amorphous InGaZnO4, O atom (bonded to 1 In, 1 Ga and 2 Zn; 3.93 Å from the defect) at an O vacancy holding one H (charge -1; as H on metal; the missing O was bonded to 3 In and 1 Zn; nearest metals In at 2.1 Å, Zn at 2.3 Å, In at 2.5 Å, In at 2.8 Å and Ga at 3.0 Å) by r2SCAN (remark: not checked against measurements; a learned potential made the glass; it may ionize in a larger cell; metals trap two of the electrons, and in HSE06 such forms are almost never as stable as charge +1; includes a lasting rearrangement of the glass; without the cell's charged background, about 0.2 eV higher per unit of positive charge; with the core hole its sign may differ) → initial-state O 1s binding-energy shift (relative to its element's mean in the defect-free film) 0.58 eV, initial-state O 1s binding-energy shift (relative to the same atom without the defect) -0.01 eV